First-principles data

## ZrSnS3 [Pnma]
r2SCAN results
mass density: 4.07 g/cm3
cohesive energy (E_coh): 4.85 eV/atom
experiment: density 4.302 g/cm³ (orthorhombic, calculated from X-ray cell)